With rev-vdW-DF2, we obtain for a 2-atom Sn cluster on bare β-Si3N4(0001) (lowest form found, unreacted with the surface) (remark: the same calculation in r2SCAN+rVV10 missed its lab check; the surface is metastable, as it has a lower form) a binding energy per atom relative to isolated adatoms (positive = bound) of 0.15 eV and a detachment energy of one atom to an isolated adatom of 0.30 eV. Calculations on Ir_2/Si(100)-p(2×2), clean, asymmetric dimers (lowest form found, including any reaction with the surface) with HSE06+D3(BJ)//r²SCAN+rVV10 (remark: the same calculation in r2SCAN+rVV10 missed its lab check; may include a change of the surface itself; an atom lies within the surface; it reacts with the surface, and a lower structure may well be missing) yield a binding energy per atom relative to isolated adatoms (positive = bound) of 0.13 eV. With rev-vdW-DF2, we obtain for a 3-atom Au cluster on monolayer MoSe2 (lowest form found, unreacted with the surface) (remark: the same calculation in r2SCAN+rVV10 missed its lab check) a binding energy per atom relative to isolated adatoms (positive = bound) of 0.92 eV, a detachment energy of one atom to an isolated adatom of 1.02 eV, a formation energy per atom relative to the bulk metal of 1.51 eV and a binding energy per atom relative to free atoms (positive = bound) of 1.86 eV. With r²SCAN+rVV10, we obtain for the Fe_2 cluster on Mo(110) with a 1/2 ML (2×1) O overlayer in threefold hollows (lowest form found, including any reaction with the surface) (remark: this method missed its lab check; it reacts with the surface, and a lower structure may well be missing) a binding energy per atom relative to isolated adatoms (positive = bound) of 0.32 eV, a formation energy per atom relative to the bulk metal of 1.21 eV and a binding energy per atom relative to free atoms (positive = bound) of 3.68 eV.